As measured, Cu2ZnSiSe4 (Pmn21) has a smallest direct gap of 2.35 eV (wurtz-stannite, 300 K). When wurtzite-stannite Cu$_2$ZnSiSe$_4$ is calculated with SOGGA11-X, the calculated lowest direct bandgap is 3.652 eV and the median photon energy of the optical transitions is 8.329 eV.